Formula & Symmetry & Case & Functional & Remark & Result \\
\hline
rhombohedral LaAlO3 & R-3c & Hf on Al's site next to a vacancy of Al, charge -2 & DFT (r2SCAN) & such values missed their lab check, which had only other elements & La 3d E$_B$(defective) − E$_B$(pristine) in the initial-state picture for an atom 2.6 Å from the defect centre -0.23 eV; Al 2p ΔBE (initial state, defective minus perfect crystal, 3-atom average at 4.3 Å from the defect center) -0.46 eV; initial-state La 3d core-level binding energy shift relative to the pristine crystal, averaged over 2 atoms at 4.5 Å from the defect center (lower value of 2 inequivalent site types at that distance) -0.32 eV; initial-state La 3d core-level shift (CLS, binding-energy scale) from pristine bulk for one atom in the shell 4.5 Å from the defect center, higher in value of the shell's 2 site classes -0.25 eV \\
hexagonal La2O3 & P-3m1 & Bi on La's site, charge +2, on the O site with 4 La at 2.37 to 2.45 Å & DFT (r2SCAN) & such values missed their lab check, which had only other elements & La 3d E$_B$(defective) − E$_B$(pristine) in the initial-state picture for an atom 2.6 Å from the defect centre 0.20 eV; La 3d ΔBE (initial state, defective minus perfect crystal, 2-atom average at 2.7 Å from the defect center) 0.20 eV; La 3d E$_B$(defective) − E$_B$(pristine) in the initial-state picture for an atom 4.2 Å from the defect centre 0.15 eV; La 3d ΔBE (initial state, defective minus perfect crystal, 2-atom average at 4.3 Å from the defect center) 0.41 eV \\